Calculated properties

compound, space group, system, method, "longitudinal modulus, as AMSET was given it [GPa]"
AlInLa2H12, #148, "temperature: 300, bands: hse06, carriers: holes, doping: 19", strained cells' stresses (r²SCAN), 111
InLaI4, #12, -, strained cells' stresses (r²SCAN+rVV10), 19
ZnCd4Te5, #82, "temperature: 300, bands: hse06, carriers: electrons, doping: 19", strained cells' stresses (r²SCAN+rVV10), 65
BiSrLi, #194, "temperature: 600, bands: hse06, carriers: electrons, doping: 19", strained cells' stresses (r²SCAN), 68
Cd3AgLuSe5, #156, "temperature: 300, bands: hse06, carriers: electrons, doping: 19", strained cells' stresses (r²SCAN+rVV10), 74
GaPN2, #4, -, strained cells' stresses (r²SCAN), 251
BaSrO2, Pmmn, "temperature: 300, carriers: holes, doping: 19", r2SCAN meta-GGA, 144
YHTe, P-6m2, "temperature: 300, bands: hse06, carriers: electrons, doping: 19", strained cells' stresses (r²SCAN), 146
AlNaS2, #166, "temperature: 300, bands: hse06, carriers: holes, doping: 19", strained cells' stresses (r²SCAN), 125
Al2CaSe4, #166, "temperature: 300, bands: hse06, carriers: holes, doping: 19", strained cells' stresses (r²SCAN+rVV10), 59
tetragonal ZrOS, P4/nmm, "temperature: 300, carriers: holes, doping: 19", r2SCAN meta-GGA, 304
MgCa2Te2I2, #166, "temperature: 300, carriers: holes, doping: 19", strained cells' stresses (r²SCAN+rVV10), 43
PdGeS3, C2/m, "temperature: 300, bands: hse06, carriers: holes, doping: 19", strained cells' stresses (r²SCAN+rVV10), 48
In3SbTe3, #160, "temperature: 300, bands: hse06, carriers: holes, doping: 19", strained cells' stresses (r²SCAN+rVV10), 54
Sm2O2S, P-3m1, -, strained cells' stresses (PBEsol), 208
Th3As4, #220, "temperature: 600, bands: hse06, carriers: holes, doping: 19", strained cells' stresses (r²SCAN), 175
In2CuLiS4, #82, -, strained cells' stresses (r²SCAN), 85
TaTiInO6, #102, "temperature: 300, bands: hse06, carriers: holes, doping: 19", strained cells' stresses (r²SCAN), 335
Hf3N4, #227, "temperature: 300, bands: hse06, carriers: electrons, doping: 19", strained cells' stresses (r²SCAN), 367